Simulation summary

DFT (PBEsol) gives the band of the O-H stretch of OH bonded to Zr (the 2nd highest in wavenumber of 3 such; one mode per cell) at the reacting site before the step Zr-O-H* + HfCl4 → Zr-O-HfCl3* + HCl (earlier: ZrCl4 binds at O-H and loses Cl as HCl, then H2O replaces the grafted group's Cl with OH, releasing HCl (three times)) on hydroxylated α-cristobalite SiO2(101) (single silanols, 4.9 OH/nm²) (simulation cell of 1.6 nm²) a mean bond length ⟨r⟩ of the stretching bonds of 0.970 Å.
PBEsol ΔSCF on r2SCAN+rVV10 geometries predicts that a Cl atom (bonded to Al of the surface; accepting an H bond from N) of reacted SiH2Cl2 (split into ClFH2Si (with F from the slab, with no bond to the surface) and Cl (on Al)) on AlN(10-10), with one F on each top Al and one H on each top N (coverage 1.08 per nm²) (remark: its lab check passed, but had no case like this; other products may be lower) has a Cl 2p3/2 binding energy (referenced to the vacuum level of the adsorbate-free surface, calibrated to one measured line) of 205.19 eV.